Simulation summary

DFT (r2SCAN) run on interstitial H at the Σ3 (112)[1-10] symmetric tilt grain boundary in CsCl-type NiAl, 4.98 solute atoms per nm² finished: shortest H-Ni distance = 1.58 Å, Bader charge of the H solute = -0.62 e, expansion normal to the boundary, relative to the clean one = 0.06 Å